Computed values

PBEsol+D4 predicts that AgNa₂KO₂ (No. 107) has an average electron effective mass of 0.72 mₑ.
PBEsol predicts that TaVO5 (P21/m) (at 6 GPa) (remark: doubtful: the result may have an error that comes from the set-up or the analysis) has an average electron effective mass of 4.71 mₑ.
rev-vdW-DF2 gives Mo₃WSeTe₇ (No. 156) ((0001) in-plane biaxial strain of -0.75%) an average electron effective mass of 0.49 mₑ.
GLLB-SC predicts that Sn4S2SeTe (Pm) (-0.5% biaxial strain in the (100) plane) has an average electron effective mass of 0.25 mₑ.
PBE gives an isolated sheet of SbCl₃ an average electron effective mass of 0.73 mₑ.
PBEsol predicts that Ge5Si3 (R3m) (+1.5% uniaxial strain along [0001]) has an average electron effective mass of 0.19 mₑ.
r2SCAN gives MgZnO2 (R3m) an average electron effective mass of 0.28 mₑ.
PBEsol gives CuWK₂F₆ (No. 225) an average electron effective mass of 0.49 mₑ.
PBE+D3(BJ) predicts that NbCl₂Br₂ (No. 8) has an average electron effective mass of 1.69 mₑ.
PBE+D3(BJ) predicts that In4Se3S (P-6m2) has an average electron effective mass of 0.08 mₑ.
PBE predicts that InSc₅N₆ (No. 65) has an average electron effective mass of 0.27 mₑ.
LDA gives FeHf2NbO8 (Cmm2) (remark: doubtful) an average electron effective mass of 1.65 mₑ.
r2SCAN gives SnHfZn₂O₆ (No. 146) an average electron effective mass of 0.30 mₑ.
PBEsol predicts that CO2 (P3221) has an average electron effective mass of 1.08 mₑ.
PW91 gives Ge₃SiO₈ (No. 10) ((010) in-plane biaxial strain of +0.8%) an average electron effective mass of 0.28 mₑ.
PBEsol predicts that BiAlO3 (R3m) has an average electron effective mass of 0.29 mₑ.
PBE predicts that Sn₂O₃ (No. 14) (using the Pb₂O₃ cell parameters) has an average electron effective mass of 1.24 mₑ.
PBEsol predicts that LiRbF₂ (No. 15) (uniaxial strain ε = -1% along [100]) has an average electron effective mass of 0.54 mₑ.
LDA gives cubic CaTiO3 (Pm-3m) an average electron effective mass of 0.50 mₑ.
AM05 predicts that Zr₂CaSrO₆ (No. 225) has an average electron effective mass of 0.48 mₑ.
PBE gives SnSi₇C₈ (No. 160) ((0001) plane strained biaxially by +3%, remaining dimensions unchanged) an average electron effective mass of 0.42 mₑ.
LAK gives SrZrO3 (R3m) an average electron effective mass of 0.70 mₑ.
PBE+D3(BJ) gives MgNaBO₃ (No. 15) an average electron effective mass of 0.47 mₑ.
PBE predicts that SiO₂ (No. 139) ((001) in-plane biaxial strain of +0.5%) has an average electron effective mass of 0.58 mₑ. As measured, SiO2 (amorphous) has an electron mass of 0.5 m_e (film, tunnelling effective mass, thermally grown thin oxide, Fowler-Nordheim tunnelling).